[r2SCAN meta-GGA] V_O–2H complex near the o-HfO2(100)/a-SiO2 interface, in orthorhombic HfO2, 0.7 Å from interface 1 (remark: one site in one model; not checked against measurements): binding energy against dissociation into 2 free H atoms (positive = bound), with charge +1 conserved = 4.77 eV, binding energy against dissociation into 2 free H atoms (positive = bound), with charge 0 conserved = 6.10 eV, binding energy (positive if bound) relative to 2 free H atoms (Fermi level at the CBM of orthorhombic HfO2) = 6.10 eV